1. Ag$_{2}$W$_{3}$ [Fmmm, orthorhombic], (010) slab, 8.9 Å thick film: GGA-PBEsol surface energy σ 2.3 J m-2